{"formula": "rhombohedral V3MoO6", "sg": "R3", "case": "O-site S (site 2 of 2), 1 in every 24 substituted", "xc": "r²SCAN", "remark": "doubtful", "near-Fermi-level density of states (DOS, window half-width ≈ 0.4 eV) [states/eV per atom]": 0.397, "spin polarization near EF [%]": 74.44, "total spin moment per cell [μB]": 12, "max. atomic spin moment ms [μB]": 1.648}